alpha-Ge3N4, -2.25% uniaxial strain along [1-100] by PBEsol → mean atomic volume 12.3 Å3/atom
tetragonal ordered Hg0.5Mg0.5Se0.5Te0.5 (space group P4/mmm) by PBEsol → mean atomic volume 24.4 Å3/atom